With r²SCAN-D4//ωB97X-D3(BJ), we obtain for dissociative electron ionisation of an isolated Co(CO)(NO)(PF₃) molecule into Co(CO)(PF₃)⁺, neutral NO and 2 outgoing electrons (remark: not checked against measurements) a thermochemical threshold energy at 0 K of 9.74 eV.